Calculated properties

| Compound | Space group | Case | Theory | Remark | Effective mass of electrons [m_e] | lab value |
|---|---|---|---|---|---|---|
| Mg4S3Te | Cm | - | revPBE | - | 0.26 | - |
| PbSiCS | R3m, #160 | under 2 GPa pressure | GLLB-SC | doubtful | 0.47 | - |
| KLaHfTiO6 | Pmm2, #25 | -1.2% equibiaxial strain in (100) | DFT-PBEsol | - | 0.92 | - |
| Pb2ZrSiO6 | Amm2 | - | DFT-PBE | - | 0.33 | - |
| InCu7O4 | C2/m, #12 | +0.5% [001] uniaxial strain | DFT (LDA) | - | 0.21 | - |
| tetragonal spinel LiZnNbO4 | - | -0.8% [001] uniaxial strain | vdW-DF-cx | - | 0.91 | - |
| Mo4S7Se | Cm, #8 | - | DFT-PBE | doubtful | 0.57 | - |
| γ-P3N5 | Imm2, #44 | ε_biax = +2.4% in the (001) plane, all other strains zero | revTPSS | - | 0.74 | - |
| Ge3ZrSn2O9 | P-3m1, #164 | - | DFT-PBEsol | - | 0.45 | - |
| BaAl2ZrO6 | R32 | - | r²SCAN+D3(BJ)-ATM | - | 1.59 | - |
| CdZn3O4 | C2/m | - | DFT-PBEsol | - | 0.17 | - |
| WSSe | Cm, #8 | - | GFN1-xTB (tight binding) | doubtful | 0.88 | - |
| Zn3S2Se | P3m1, #156 | under 3 GPa pressure | DFT-PBE | - | 0.16 | - |
| Li7TaO6 | R3 | - | rev-vdW-DF2 | doubtful | 2.52 | - |
| In2Y3Al3N8 | Pm | - | DFT-PBEsol | - | 0.21 | - |
| Al2SeS | - | sheet, -2% biaxial strain in its plane | DFT-PBE | doubtful | 0.52 | - |
| 4H-ZnS | P6_3mc, #186 | - | DFT-PBEsol | - | 0.17 | ZnS (hexagonal (C6v)): electron mass 0.28 m_e (single crystal) |
| WMoS4 | Cm, #8 | - | GFN1-xTB (tight binding) | doubtful | 0.80 | - |
| In2GaAlS6 | P-6m2, #187 | under 1.5 GPa pressure | DFT-PBEsol | - | 0.11 | - |
| Na2Si2O5 | Ccc2, #37 | -0.5% equibiaxial strain in (001) | DFT-r2SCAN | - | 0.52 | - |
| Ba3HfZr2O9 | Cmmm, #65 | - | DFT-PBE | - | 0.51 | - |
| Ba3O2Se | I4/mmm | - | PW91 | - | 0.43 | - |
| AsI3 | R-3, #148 | - | rev-vdW-DF2 | - | 0.46 | - |
| InGa3O6 | Cm, #8 | +2% equibiaxial strain in (010) | DFT-PBEsol | - | 0.20 | - |